First-principles data

| Crystal | System | Functional | Remark | Adsorption energy E_ads (negative = exothermic) [eV] |
|---|---|---|---|---|
| H2O on unpassivated Si(111) (2×2) with adatoms and rest atoms | adsorbed without dissociation, 0.65/nm² | ωB97M-V//r²SCAN+rVV10 | the same calculation in r2SCAN+rVV10 missed its lab check | -0.37 |
| SiF2 precursor or reactant on a fluorinated monoclinic HfO2(-111) surface with 18.3 fluorine atoms per nm² | adsorbed without dissociation, 0.76/nm² | ωB97M-V//r²SCAN+rVV10 | not checked against measurements; the surface is metastable, as it has a lower form; a bond of the surface opens | -0.96 |
| Zr(NEt2)4 adsorbed on hydroxylated α-Al2O3(0001), with 15.3 bridging OH per nm² | adsorbed without dissociation, 0.73/nm² | HSE06-D3//r²SCAN+rVV10 | not checked against measurements | -1.31 |
| Ta(NMe2)5 adsorbed on amorphous SiO2 with 4.1 OH per nm² | adsorbed without dissociation, 0.69/nm² | RPBE-D3//r²SCAN+rVV10 | the same calculation in r2SCAN+rVV10 missed its lab check; one small patch, and a learned potential made the glass; the surface is metastable, as it has a lower form; at best metastable, as a reacted form is lower in r2SCAN+rVV10 | -1.16 |